Computed values

In3Al2As5 [R3m]; SevenNet-l3i5+D3(BJ) (machine-learned potential); average volume per atom 26.3 Å^3/atom
PdCu4As [F-43m]; WC; average DOS within approximately ±0.2 eV of the Fermi level 0.426 states/eV per atom
NiCoZr2 [P21/m], P = 8 GPa; HISS; average DOS within approximately ±0.2 eV of the Fermi level 0.564 states/eV per atom
Ti2CSi [P63/mmc], +0.5% biaxial strain in the (0001) plane; PET-MAD-S 1.6 (machine-learned potential); wavenumber of the lowest-lying optical phonon at the Brillouin zone centre (negative if imaginary) 121.2 cm⁻¹
GaCsH2 [Cmcm]; DFT-LDA (remark: doubtful: it includes the strain energy of another functional's geometry); formation energy -0.30 eV atom⁻¹
PtV3Hf2 [R-3m], uniaxial [0001] strain of +0.75%; hybrid DFT (HSE06) (remark: without LO-TO splitting); ω_max(Γ) 316 cm⁻¹
Sc3GeO [Pm-3m]; DFT (PBEsol); wavenumber of the lowest-lying optical phonon at the Brillouin zone centre (negative if imaginary) 134.7 cm⁻¹
ZnY2Si [Amm2]; DFT (PBEsol); bulk elastic modulus 78 GPa